Calculated properties

crystal & symmetry & case & functional & remark & result \\
\hline
hydroxylated α-Al$_{2}$O$_{3}$(0001) (15.3 bridging OH/nm²) & - & C atom (in a molecule with no bond to the surface; bonded to H, C and 2 Co) of intact adsorbed dicobalt hexacarbonyl tert-butylacetylene, coverage 0.73 per nm² & PBEsol ΔSCF on r²SCAN+rVV10 geometries & its lab check passed, but had no case like this & C 1s core-level binding energy (CLBE, from the surface's pre-adsorption vacuum level, aligned to one measured peak) 289.13 eV \\
h-BN & - & Si-C pair (Si$_\text{B}$–C$_\text{N}$), at the measured lattice, charge +1, spin 1/2, about Cs symmetry, nucleus: Si with 3 N at 1.67 to 1.94 Å and 1 C at 1.74 Å, part of the defect, 1.74 Å from the atom with the most spin & r²SCAN on HSE06 geometries & the isotropic part lacks core polarization & A$_{iso}$(²⁹Si) 37.0 MHz; ²⁹Si anisotropic hyperfine parameter b (with A∥ = a + 2b) -4.16 MHz \\
H at an interstitial site in amorphous Ga-Zn oxide (Ga:Zn = 1:5 at. ratio) & - & 150-atom sample no. 7 & HISS + transition-state theory with r²SCAN prefactors & a learned potential made the glass; the activation energy is too high, to judge by measurements & log₁₀ D$_{eff}$ (cm² s⁻¹) at 200 °C, accounting for trapping in charge state -1, with the Fermi level at the conduction-band minimum -17.0 \\
ligand-exchange pathway from GaHF$_{2}$ + SiH$_{4}$ to GaH$_{2}$F + SiH$_{3}$F in the gas phase & - & - & transition-state theory with Eckart tunneling on PBE0-D3(BJ)//ωB97X-D3(BJ) & not checked against measurements & decadic logarithm of the reaction rate constant in cm³ per molecule per second at 100 °C in the high-pressure limit -15.9; decadic logarithm of the reaction rate constant in cm³ per molecule per second at 200 °C in the high-pressure limit -15.3; decadic logarithm of the reaction rate constant in cm³ per molecule per second at 300 °C in the high-pressure limit -14.9; decadic logarithm of the reaction rate constant in cm³ per molecule per second at 400 °C in the high-pressure limit -14.5 \\
monoclinic HfO$_{2}$ & P2$_{1}$/c & Cu-Zr pair (Cu$_\text{i}$–Zr$_\text{Hf}$), charge +2, spin 1/2, about C1 symmetry, nucleus: Zr with 7 O at 2.04 to 2.26 Å, part of the defect, 3.8 Å from the atom with the most spin & HSE06 hybrid DFT & hardly checked against measurements for such a metal; the isotropic part is numerically unsure by about 3 MHz; the isotropic part lacks core polarization & isotropic component of the ⁹¹Zr hyperfine tensor -1.38 MHz \\
wurtzite AlN & P6$_{3}$mc & Si-Li pair (Si$_\text{Al}$–Li$_\text{Al}$), charge 0, C1 symmetry, local vibrational mode: the highest of 2, mainly a stretch of N-Si & PBEsol at r²SCAN's lattice & may lie within the host's longitudinal optical band & harmonic wavenumber ν̃ 906 cm^-1 \\
gaseous Mo(C4H6)(CO)4 & - & name: (butadiene)tetracarbonylmolybdenum & binary-encounter-Bethe (BEB) theory on G0W0 levels//ωB97X-D3(BJ) & not checked against measurements & peak value of the total electron ionisation cross-section Q$_{ion}$ 28.7 Å²; electron ionization (EI) cross-section peak energy 80 eV \\
alpha-quartz SiO$_{2}$ & P3$_{2}$21 & O-P pair (O$_\text{i}$–P$_\text{Si}$), net spin 1 μB at charge 0 and 0 μB at charge -1, in a metastable form at charge -1 & DD-r²SCAN & such values missed their lab check & luminescence band width at 0 K for capture of an electron by the defect with charge 0 0.76 eV; photoluminescence linewidth at 0 K for recombination of a valence-band hole with the defect in charge state -1 0.73 eV \\
otherwise H-covered GaN(0001) & - & reaction Zn(C2H5)2(g) + NH2* → NH(ZnC2H5)* + C2H6(g) (exchange with a surface group; the two bonds swap partners) at a surface Ga atom, H on three top atoms in four, a neighbouring Ga bears H, 1.05 nm² cell & r²SCAN+rVV10 & the surface rearranged as it relaxed & Zn-N internuclear distance across the new bond in the optimized product structure 1.83 Å \\
the aqueous cleavage of the Si-O bond of SiF3-OSi(OH)3 (a cluster model of SiO2) by acid hydrolysis with H3O⁺ & - & 4 further explicit waters, etchant at 1 mol/L, associative path & B3LYP-D4/C-PCM & this method missed its lab check; probably too high, as the hydronium must stay beside the bond & Gibbs free energy increase at 25 °C between the two points that define the ωB97M-V barrier 41.3 kJ/mol \\
Zn2SnO4 (P4122) with Ta on 25% of the Sn sites (3.1×10²¹ cm⁻³) & - & periodic array of neutral dopants, at the undoped r2SCAN lattice, no spin-orbit coupling & TASK on r²SCAN geometries & the same calculation in HSE06 missed its lab check; the band is ill-defined, so it's taken as rigid; the Fermi level is uncertain; dopant states pin the Fermi level, so the carrier count is an estimate & ε$_{F}$ − ε$_{v}$ 4.625 eV; absorption-edge blueshift 1.726 eV \\
Ge(111), with one H on each top Ge atom & - & etch step (*Ge)Ge(OH)3 + HF(g) → *GeH + GeF(OH)3(g) (HF breaking the last Ge-Ge back bond; once the site has reacted with 2 H2O), 1.25 nm² cell & HSE06-D3(BJ)//r²SCAN+rVV10 with a ωB97M-V cluster correction & not checked against measurements & energy of adsorption before reaction (negative = favourable) -0.50 eV \\
NO adsorbed on the MeCp-precovered Ru(0001) surface (1.9 MeCp/nm²) & - & 1.59 nm² cell & optB88-vdW//rev-vdW-DF2 & the same calculation in rev-vdW-DF2 missed its lab check on clean surfaces; the clean surface's cell may differ in width & adsorption energy relative to that on the clean surface (positive = destabilized) -0.18 eV \\
2H-MoTe$_{2}$ (P63/mmc) with 12.5% of the Mo atoms replaced by V (1.6×10²¹ cm⁻³) & - & bulk layered crystal, periodic array of neutral dopants, at the undoped r2SCAN+rVV10 lattice, no spin-orbit coupling & r²SCAN on r²SCAN+rVV10 geometries & the same calculation in HSE06 missed its lab check; the sampled k-points may miss some valleys & Drude effective mass of the pure host with as many valence-band holes on a homogeneous negative background 1.44 m0; unscreened plasma energy of the undoped host at the same hole concentration with a jellium background 1.25 eV \\
Ge-H bond of GeH$_{3}$-H oxidized by aqueous H$_{2}$O$_{2}$ in the presence of F⁻ & - & 3 further explicit waters, etchant at 1 mol/L, its parts already together, one-step oxidation & ωB97M-V/SMD//B3LYP-D4 & this method missed its lab check; probably too high, as this functional overestimates saddles with a long O-O bond; ωB97M-V's barriers for Ge and SiGe are far above those from measured etch rates & gas-phase electronic term ΔE‡_gas of the Gibbs energy of activation at 25 °C 123.1 kJ/mol; continuum solvation contribution to ΔG‡ at 25 °C 11.5 kJ/mol; ΔZPE term of the free-energy barrier ΔG‡ at 25 °C -6.2 kJ/mol; thermal enthalpy correction to ΔG‡ (excluding ZPE) at 25 °C 2.3 kJ/mol; −TΔS contribution to ΔG‡ at 25 °C 34.6 kJ/mol \\
Al-adatom defect on free-standing monolayer SnS in the puckered phase & - & - & rev-vdW-DF2 & not checked against measurements & formation energy for charge state q = 0, with μ_Al from face-centered cubic Al 1.63 eV \\
LaCl$_{3}$ (10$\bar{1}$0) & - & reaction La* + Cl* + CH3SH(g) → La(SCH3)* + HCl(g) at a top La atom (originally bonded to 8 Cl), 1.96 nm² cell & rev-vdW-DF2//r²SCAN+rVV10 & not checked against measurements & reaction energy of ligand uptake 0.39 eV \\
TiTaN$_{2}$ & I4$_{1}$/amd & Pt interstitial (Pt$_\text{i}$), an ordered alloy & r2SCAN meta-GGA & not checked against measurements; it pushes an atom of N off its site & E$_{sol}$(Pt) vs. bulk Pt 8.81 eV \\
one N atom replacing one O atom in amorphous Ga-Zn oxide (Ga:Zn atomic ratio 2:1) & - & at an O site originally bonded to Ga at 1.83 Å, Ga at 1.84 Å, Zn at 2.02 Å & HSE06 (relaxed in HSE06) & a learned potential made the glass; not checked against measurements, and a related check on crystals missed; one site in one model & (1+/0) level's depth below the conduction band minimum 1.96 eV; (0/1-) level's depth below the conduction band minimum 0.76 eV; (1+/1-) level relative to the valence band maximum 1.87 eV; (1+/0) level relative to the valence band maximum 1.27 eV; (0/1-) level relative to the valence band maximum 2.47 eV \\
amorphous In-Ga oxide (In:Ga = 1:2) & - & O atom (bonded to 2 In and 1 Ga; 1.84 Å from the defect) at interstitial H (charge +1; as a hydroxyl; nearest metals Ga at 2.4 Å, In at 2.6 Å, In at 2.7 Å, In at 2.9 Å and Ga at 3.1 Å) & LAK on r²SCAN geometries & such values missed their lab check; a learned potential made the glass & oxygen-17 quadrupolar coupling C_Q 4.44 MHz \\
Co & Fm-3m & solute Cu on the (111) surface, unreconstructed, with the B step (close-packed, with a triangular microfacet), on the vicinal (332) surface with terraces 11.3 Å wide, one Cu per 7.3 Å of step, with Cu in place of a step-edge Co atom & DFT (PBEsol) & - & height h above the ideal (unrelaxed) step edge 0.02 Å; lateral position relative to the bulk-terminated step edge (lower-terrace side positive) 0.00 Å; minimum Cu-Co distance 2.45 Å \\
hydroxylated, reconstructed tetragonal SrTiO$_{3}$(001) with a SrO termination, twofold Sr-bridging OH and lattice OH, after adsorbing 3.3 HF per nm² & - & 1.21 nm² cell & r²SCAN+rVV10 & from a provisional projection & mean ICOHP of the intact O–Sr back bonds before modification, for surface O bonded to 1 H of the added atoms -1.12 eV; ICOHP_avg,after of retained O–Sr back bonds for surface O coordinated by 1 added H -0.73 eV \\
SiH$_{4}$* on Ni/Si-terminated NiSi(111) precovered with 6.9 Cl*/nm² & - & 1.16 nm² cell & RPBE//rev-vdW-DF2 & the same calculation in rev-vdW-DF2 missed its lab check on clean surfaces & E$_{ads}$ (negative if bound) 0.53 eV \\
2H-MoTe$_{2}$ & P6$_{3}$/mmc & Pt interstitial (Pt$_\text{i}$), with the pure elements as reservoirs & rev-vdW-DF2 with HSE06 band edges & a lower state may be missing; not checked against measurements & ΔH$_{f}$ (E$_{F}$ = E$_{VBM}$ + E$_{g}$/2) 1.21 eV; thermodynamically stable charge state at E$_{F}$ = E$_{VBM}$ + E$_{g}$/2 0.00 e \\
interstitial H near the interface of nitrided SiO2 on 4H-SiC(11-20) & - & 3.7 Å into the 4H-SiC from interface 1, bonded to 1 C + 1 Si at charge +1, bonded to 3 Si at charge -1 & HSE06 hybrid DFT & one site in one model; this method missed its lab check; includes rebonding & mass-weighted structural difference between the equilibrium geometries in charge states +1 and -1 2.6 amu^½ Å \\
extra W atom in OSG (SiCOH) with a methyl group on every Si & - & charge +1, mean over cells & r²SCAN+rVV10 on r²SCAN geometries & not checked against measurements; the glass is a bond-switching model; a saddle is unconfirmed; a lower path may be missing & barrier for 10 Å migration out of its deepest site 4.90 eV \\
the gas-phase protolysis GaH(CH3)2 + H2 → GaH2(CH3) + CH4 & - & - & ωB97X-D3(BJ) & - & singlet TS entropy relative to isolated reactants (T = 298 K, p = 1 bar) -115.4 J/(mol K); ΔZPE‡ (singlet, relative to separated reactants) 13.1 kJ/mol \\
otherwise clean Si(001)-2×1 & - & band of the Si-Cl stretch of Cl bonded to Si (one mode per cell) at the reacting site before the step Cl* + H* → HCl(g) (at the two atoms of one dimer (Si-Cl and Si-H)), 2.4 nm² cell & rev-vdW-DF2 & not checked against measurements & absolute IR intensity A per cell (E-field perpendicular to the surface) 21 km/mol \\
Si$_{2}$H$_{6}$* → 2 SiH$_{3}$* on acac-precovered Ir(111) (3.1 acac/nm²) & - & 1.61 nm² cell, acac: acetylacetonate & harmonic transition-state theory on optB88-vdW//rev-vdW-DF2 & the same calculation in rev-vdW-DF2 missed its lab check on clean surfaces' barriers; a bond is so stretched that an adsorbate may be little more than its pieces; the layer rearranges into a higher form than its reference, and a lower one may exist; the layer has a lower arrangement that the search missed; the search may have missed a lower arrangement of the layer; the path may rise further; only an estimate, as no saddle converged & log10(k$_{rev}$/s⁻¹) at 300 °C, per site at unit coverages -12.2 \\
TiAl & P4/mmm & suspended (110)-oriented film, 2.95 nm in thickness,, indices of the four-atom cell, 21 atomic layers, both faces Al-terminated & PBEsol on rescaled r²SCAN geometries & functionals differ widely on its moments & highest atom-resolved magnetic moment 0.00 Bohr magnetons \\
HfB$_{2}$ & P6/mmm & Y diffusion by exchange with a vacancy, on Hf's site, paired with a vacancy of Hf & r2SCAN meta-GGA & not checked against measurements; activation energies built on it missed their lab check & barrier to migration parallel to the (001) plane 6.53 eV; upper bound on the barrier to 3D long-range migration, E$_{m}$ 9.62 eV; E$_{saddle}$,max (solute hops) − E$_{min}$ (solute–vacancy pair) 5.23 eV \\
SiMe3(NHSiMe3) adsorbed on hydroxylated bixbyite In2O3(111), with 3.4 bridging OH per nm² & - & coverage 0.56 per nm², intact & r²SCAN+rVV10 & - & min. d(H···O), H-bond with the adsorbed molecule's N-H as the donor 1.98 Å; largest N-H bond length change, adsorbed minus free molecule 0.017 Å; largest Si-C bond length change, adsorbed minus free molecule 0.012 Å \\